Calculated properties

4H-silicon carbide, nearest-neighbor O_i–Sc_Si pair, in its lowest form at each charge by DD-r²SCAN (remark: not checked against measurements) => transition level above valence band (0/-1) 1.34 eV, pressure coefficient of the transition level's height above the valence band (0/-1) 3 meV/GPa, pressure coefficient of the transition level's depth below the conduction band (0/-1) 0 meV/GPa
a-In-Zn-O (cation ratio In:Zn = 1:2), O atom (neighbours Zn at 2.02 Å (which has 4 O), In at 2.12 Å (5 O), Zn at 2.16 Å (5 O), In at 2.19 Å (4 O); 2.85 Å from the defect) at an O vacancy (charge 0; the missing O was bonded to 2 In and 1 Zn; nearest metals Zn at 1.6 Å, In at 1.7 Å, In at 1.8 Å, In at 3.3 Å and Zn at 3.6 Å) by r2SCAN meta-GGA (remark: such values missed their lab check; a learned potential made the glass) => quadrupole coupling C_Q of ¹⁷O 3.14 MHz, field-gradient asymmetry η 0.11
HfO2 (polar orthorhombic, No. 29) doped with Al and P on 3.12% and 3.12% of the cation sites respectively, stress-free, one quasi-random Hf30AlPO64 cell by r²SCAN+rVV10 (remark: not checked against measurements; a more distorted form of the stress-free polar phase is lower) => Hill bulk modulus 201 GPa, Hill shear modulus 102 GPa
dissociation of adsorbed AlI3 into adsorbed AlI2 and I on the F-covered, Al-terminated Al3Ti(110) surface (15.0 F nm⁻²), 1.4 nm² cell by harmonic transition-state theory on r²SCAN+rVV10//rev-vdW-DF2 (remark: the same calculation in rev-vdW-DF2 missed its lab check on clean surfaces' barriers; the layer has a lower arrangement that the search missed; the surface itself rearranges; the layer rearranges into a higher form than its reference, and a lower one may exist; may include a further rebuilding of the surface; any barrier to entering the layer is left out; only an estimate, as no saddle converged; may be too fast, as any rise to the separated fragments isn't counted) => log10 of the reaction probability per collision from the gas (300 °C, if the layer doesn't block it) -5.8
interstitial O near the interface of SiO2 on Si(001) (model 3), 0.1 Å into the Si from interface 1, bonded to 2 Si at charge 0, bonded to 2 Si at charge -2 by HISS (remark: one site in one model; one charge is only metastable; its rebonding leaves an atom further out short of a bond; the same calculation in HSE06 missed its lab check) => transition level above valence band of Si (0/-1) 4.25 eV, transition level above valence band of Si (0/-2) 2.86 eV, transition level above valence band of Si (-1/-2) 1.46 eV
the gas-phase ligand exchange Rh(CH2CHCH2)(CO)2 + GeH4 → RhH(CO)2 + GeH3CH2CHCH2 by transition-state theory with Eckart tunneling on ωB97M-V//ωB97X-D3(BJ) (remark: not checked against measurements) => log10 of the reaction probability per collision (100 °C, high-pressure limit) -14.2, log10 of the reaction probability per collision (200 °C, high-pressure limit) -11.9, log10 of the reaction probability per collision (300 °C, high-pressure limit) -10.6, log10 of the reaction probability per collision (400 °C, high-pressure limit) -9.6
elementary reaction MoF6(ads) + SiH3(ads) → MoF5(ads) + SiH3F(ads) on Mo/Si-terminated tetr-MoSi2(110) by RPBE//rev-vdW-DF2 (remark: this method puts whole depositions too far uphill) => reaction energy (each species adsorbed separately) -1.66 eV
wurtzite GaN in P63mc, Fe on Ga's site next to Sn on Ga's site, net spin 5 μB at charge +1 and 4 μB at charge 0, in a metastable form at charge 0 by HISS (remark: such values missed their lab check) => vertical emission energy if radiative (electron capture at charge +1) 1.17 eV, vertical photoionization energy (electron release from charge 0) 2.40 eV, vertical emission energy if radiative (hole capture at charge 0) 1.66 eV, vertical photoionization energy (hole release from charge +1) 2.89 eV
aqueous-phase scission of the silicon–oxygen bond in SiF3-OSi(OH)3 (a molecular model for SiO2) by H3PO4, 4 further explicit waters, etchant at 1 mol/L, associative path by ωB97M-V/C-PCM//B3LYP-D4 (remark: this method missed its lab check) => Gibbs energy of the third intermediate relative to the separated reactants (adduct, 25 °C) 27.4 kJ/mol, Gibbs energy of the fourth intermediate relative to the separated reactants (adduct, 25 °C) 49.4 kJ/mol, Gibbs energy of the product complex relative to the separated reactants (25 °C) 28.8 kJ/mol
pentatitanium trisilicide in P6_3/mcm, #193, dissolved Os, rich limits set by the pure elements or spontaneous vacancies, ignoring other compounds by PBEsol on r²SCAN geometries (remark: not checked against measurements; a lower, disordered structure isn't counted; this route is in doubt) => equilibrium activation energy of diffusion as an interstitial, from its most stable site (Ti-rich) 2.12 eV, equilibrium activation energy of diffusion as an interstitial, from its most stable site (Si-rich) 3.04 eV
aqueous reaction with reactants HF and AlCl2(AsH2)(H2O) and products AsH3 and AlFCl2(H2O), undissociated molecules at 1 mol/L in pure water, no explicit solvent by LC-ωPBE-D3(BJ)/SMD//B3LYP-D4 (remark: checked against only a few measurements; the continuum hydrates HF too weakly) => Gibbs energy of reaction at 25 °C -125.2 kJ/mol
cassiterite (tin dioxide), Al_Sn defect, net spin 1 μB at charge 0 and 0 μB at charge -1 by HISS (remark: the carrier changes its orbital on the way; such barriers missed their lab check, and real ones can be far lower) => classical capture barrier from the configuration-coordinate curves (electron capture at charge 0) 0.24 eV, Marcus capture barrier (electron capture at charge 0) 0.25 eV, Marcus capture barrier (hole capture at charge -1) 0.00 eV
ScAl in Pm-3m, #221, Mo diffusion by exchange with a vacancy, starting from Mo on Sc's site and a vacancy of Sc, whose lowest pair has Mo moved to Al's site by RPBE on r²SCAN geometries => magnetic moment of Mo (at the transition state) 0 μB
monoclinic arsenic triselenide in P2_1/c, #14, Pt_i defect, in the growth that favours it most, with chemical potentials relative to the elements of -1.24 eV for Pt by r²SCAN+rVV10 with HSE06 band edges (remark: a lower state may be missing; the defect may not keep this charge in a larger cell; not checked against measurements) => formation energy with Fermi level at valence band top (charge +3) 0.55 eV, formation energy with Fermi level at valence band top (charge -3) 7.83 eV
tantalum nitride in P-6m2, #187, Ga diffusion by exchange with a vacancy, on N's site, paired with a vacancy of N by optB86b-vdW on r²SCAN geometries (remark: the same calculation in r2SCAN missed its lab check; may not be converged with the cell's size) => activation energy of diffusion at a fixed vacancy concentration 3.04 eV
interstitial Cl near the interface of HfO2/SiO2 on Si(001) (model 2), 1.7 Å into the amorphous SiO2 from interface 4, the lower (001) face of Si against SiO2, bonded to 1 Si at charge +1, bonded to 1 Hf + 1 Si at charge -1 by r2SCAN meta-GGA (remark: one site in one model; its rebonding leaves an atom further out short of a bond; its depth differs with its charge; the same calculation in HSE06 missed its lab check) => transition level above valence band of Si (0/-1) 0.43 eV
Si(100)-(2×1), with one H on each dimer atom, etch step I(g) → I (on its neighbour Si and a further Si), with the surface's Si-Si parted (the first reaction of I• near the Si-Si back bond of (*Si)2(*SiH)SiI), 1.18 nm² cell by RPBE//r²SCAN+rVV10 (remark: r2SCAN+rVV10 missed its lab check on barriers; a barrierless path may exist; a lower path may exist; another bond may react more easily; semilocal DFT tends to lower or remove radicals' barriers; the saddle may be that of another motion; without the halogen atom's spin-orbit coupling) => transition-state energy (relative to the separated reactants) 0.36 eV
a-SiC:H (42 at.% H, Si40C44H60), reaction Si-Si + CH3OH → Si-OCH3 + H-Si of one molecule with one Si-Si bond, at one 2.4 Å bond picked for a low transition state and for a low product, with the attacked Si bonded to 3 C and 1 Si, and the leaving Si to 3 C and 1 Si at angles of 96°, 101° and 118° to the bond by r²SCAN on r²SCAN+rVV10 geometries (remark: barely checked against measurements; the glass is a bond-switching model; probably about 0.2 eV too low, to judge by coupled cluster on molecules) => transition-state energy (relative to the free gas and the empty glass) 1.58 eV, activation barrier (from the molecule's lowest state beside the bond) 1.69 eV
monoclinic ZrO2 in P21/c, N on O's site next to interstitial F, charge -1, spin 1/2, on the O site with 3 Zr at a mean 2.09 Å, about C1 symmetry, nucleus: O with 3 Zr at 2.05 to 2.11 Å, 2.45 Å from the atom with the most spin by HSE06 hybrid DFT (remark: this charge is never the stable one) => isotropic ¹⁷O hyperfine coupling a -30.6 MHz, axial ¹⁷O hyperfine coupling b (A∥ = a + 2b) -11.7 MHz, net spin on the atom (in its Voronoi cell) 0.068 electrons, net s spin on the atom (in its PAW sphere) 0.004 electrons, net p spin on the atom (in its PAW sphere) 0.058 electrons
breaking of the Si-N bond by F⁻(aq) in silicon nitride modeled as the cluster Si(NH2)3-NH2, 3 further explicit waters, etchant at 1 mol/L, associative path by LC-ωPBE-D3(BJ)/SMD//B3LYP-D4 (remark: this method missed its lab check) => Gibbs energy of the third intermediate relative to the separated reactants (adduct, 25 °C) 42.1 kJ/mol
clean TiN(100), C atom (in C9H17N2Zr; bonded to H, 2 C and Zr; one of 5 alike) of the adsorbed product of the step ZrCp(NMe2)3 → Zr(C5H5)(NMe2)2* + NMe2*, coverage 0.86 per nm² by r²SCAN ΔSCF on r²SCAN+rVV10 geometries (remark: not checked against measurements; the program warned about the relaxation's electronic state; the product may have lower forms) => core-level C 1s binding-energy shift (relative to C bonded to H, 2 C and Zr in gaseous ZrCp(NMe2)3, after adding the adsorbate-free surface's work function) -1.89 eV, initial-state part of the C 1s shift (relative to C bonded to H, 2 C and Zr in gaseous ZrCp(NMe2)3, after adding the adsorbate-free surface's work function) 0.38 eV, final-state (screening) part of the C 1s shift (relative to C bonded to H, 2 C and Zr in gaseous ZrCp(NMe2)3, after adding the adsorbate-free surface's work function) -2.27 eV
rutile germanium dioxide, Ag_Ge defect, net spin 1 μB at charge 0 and 2 μB at charge -1 by HISS => mass-weighted displacement ΔQ between the charge states (0/-1) 1.15 amu^½ Å, largest displacement of an atom between the charge states (0/-1) 0.10 Å
Ge(111), with one H on each top Ge atom, etch step (*Ge)SiI3 → *GeI + SiI2(g) (SiI2 leaving), 1.25 nm² cell by r²SCAN+rVV10 (remark: not checked against measurements) => reaction energy (to the adsorbed products, before desorption) 1.08 eV
reaction Al(CH3CH(CH2)CH3)(acac)* → Al(acac)* + CH3CH(CH2)CH3* on Al-terminated NiAl(100), acac: acetylacetonate by RPBE//rev-vdW-DF2 => activation barrier from the adsorbed reactant 1.72 eV
amorphous Ga-Zn oxide (Ga:Zn = 1:1), O atom (bonded to 2 Ga and 1 Zn at 1.85 to 1.94 Å), defect-free, quenched sample 4 by r2SCAN meta-GGA (remark: such values missed their lab check; a learned potential made the glass) => quadrupole coupling C_Q of ¹⁷O 5.59 MHz, field-gradient asymmetry η 0.48
a-TeO2, reaction Te-O + NH3 → Te-NH2 + H-O of one molecule with one Te-O bond, at one 2.03 Å bond picked as typical, with the attacked Te bonded to 4 O, and the leaving O to 2 Te at an angle of 123° to the bond, before the molecule comes by r²SCAN+rVV10 (remark: a learned potential made the glass) => Bader charge of the attacked Te 2.42 e, Bader charge of the leaving O -1.17 e
attack of O* on Rh(acac)* forming Rh(CH3C(O)CHC(CH2)O)* and OH* on rhodium (100), acac: acetylacetonate by harmonic transition-state theory on optB88-vdW//rev-vdW-DF2 (remark: the same calculation in rev-vdW-DF2 missed its lab check on barriers) => log10 of the forward rate constant in s⁻¹ (200 °C, per site at unit coverages) 1.9, log10 of the forward rate constant in s⁻¹ (300 °C, per site at unit coverages) 3.8, log10 of the forward rate constant in s⁻¹ (400 °C, per site at unit coverages) 5.1, log10 of the backward rate constant in s⁻¹ (300 °C, per site at unit coverages) 0.9
bixbyite In2O3 in Ia-3, Al on In's site, S6-symmetric In site, charge +2 by HSE06 (partly with r²SCAN force constants) + T-matrix (remark: not checked against measurements; the defect's scattering is probably a little low; a charged defect's resonance can depend on the cell's size; rough, as an atom is too loosely held to be harmonic) => lowest resonant phonon-scattering frequency (sharp or broad, from the scattering phase shifts) 0.96 THz
Al(C2H5)2Cl/γ-TiAl(110) (Al-terminated) by detailed balance with unit sticking on r²SCAN+rVV10//rev-vdW-DF2 (remark: the same calculation in rev-vdW-DF2 missed its lab check on binding energies; some starts fell apart, so it may be short-lived; the slab's lower magnetic state isn't used) => log10 of the desorption rate constant in s⁻¹ (200 °C) 0.9
a-In-Zn-O (cation ratio In:Zn = 5:1), O atom (bonded to 4 In; 3.92 Å from the defect) at an O vacancy holding two H (charge +2; as one H on metal and a hydroxyl; the missing O was bonded to 2 In and 1 Zn; nearest metals Zn at 1.9 Å, In at 2.3 Å, In at 2.5 Å, Zn at 2.7 Å and In at 3.4 Å) by HSE06 on r²SCAN geometries (remark: such values missed their lab check; a learned potential made the glass) => quadrupole coupling C_Q of ¹⁷O -1.93 MHz
antiferrodistortive strontium titanate, vanadium replacing Ti, charge -1, spin 1, about C1 symmetry, nucleus: O with 1 Ti at 1.84 Å, 1 V at 2.03 Å and 2 Sr at 2.67 to 2.69 Å, 2.03 Å from the atom with the most spin by PBEsol on HSE06 geometries (remark: some of the distortion may be the host's own) => isotropic ¹⁷O hyperfine coupling a 3.96 MHz, axial ¹⁷O hyperfine coupling b (A∥ = a + 2b) 0.33 MHz, quadrupole coupling eQVzz/h of ¹⁷O -0.91 MHz, net spin on the atom (in its Voronoi cell) 0.019 electrons
rhombohedral LaAlO3 in R-3c, Si on Al's site next to a vacancy of La, in its lowest form at each charge by HSE06 hybrid DFT (remark: its two charges lie on unlike sites or axes; not checked against measurements) => transition level above valence band (-1/-2) 0.68 eV